Computed values

We ran MACE-MPA-0 (machine-learned potential) on ordered Cd0.5Zn0.5O [P3m1] and found that its formation enthalpy is -1.31 eV per atom.
We ran MACE-MPA-0 (machine-learned potential) on HfZr2N3 [P21/m] and found that its minimum optical phonon frequency ω_min at the Γ point (imaginary modes negative) is 92.63 cm-1.
When ScW5 [C2/m] is calculated with DFT-HSE06, the average DOS within approximately ±0.2 eV of the Fermi level is 0.557 states/eV per atom.
We ran PET-MAD-S 1.6 (machine-learned potential) on ordered Hf0.8Ti0.2SeTe [P3m1] (remark: doubtful: it includes the strain energy of another functional's geometry) and found that its formation enthalpy is -1.22 eV per atom.
We ran PET-OMat-S (machine-learned potential) on In3Sb2As [I4/mmm] (+1.6% axial strain in the [110] direction) and found that its ΔE vs. the undeformed cell is 1.918 meV per atom and its stress along the uniaxial loading direction (positive for tension) is 1.371 GPa.
We ran DFT-PBEsol on NbIrCuAl [P42/mmc] and found that its volume is 14.5 Å^3/atom.
We ran DFT-r2SCAN on UPd5Al2 [I4/mmm] and found that its formation enthalpy is -0.81 eV per atom.
We ran DFT-r2SCAN on Fe3CuN [Pm-3m] and found that its K0 is 194 GPa.
When Ga2NSb [P3m1] is calculated with DFT-r2SCAN, the volume is 19.1 Å^3/atom.
We ran DFT-r2SCAN on RhCo4 [I4/m] and found that its average DOS within approximately ±0.2 eV of the Fermi level is 0.831 states/eV per atom, its spin polarization ratio near the Fermi energy is -67.12 % and its maximum local spin moment is 1.942 μ_B.
We ran DFT-PBEsol on V5IrSi2 [P-4m2] and found that its average DOS within approximately ±0.2 eV of the Fermi level is 0.658 states/eV per atom, its Hill-averaged shear modulus GH is 136.9 GPa, its polycrystalline Young's modulus (Hill) is 344.0 GPa, its elastic modulus C11 is 408.7 GPa, its elastic modulus C12 is 157.7 GPa and its elastic modulus C13 is 122.3 GPa.
When Ta2RuCo [P4/mmm] (at 8 GPa) is calculated with DFT-PBEsol, the cell parameter a is 3.038 Å, the c-axis lattice parameter is 6.198 Å, the volumetric mass density is 15.15 g/cm3, the average nearest-neighbor distance ⟨dNN⟩ is 2.626 Å, the minimum first-shell coordination distance d_min of Ru is 2.697 Å and the longest Ru–neighbour distance in the first coordination sphere is 3.099 Å.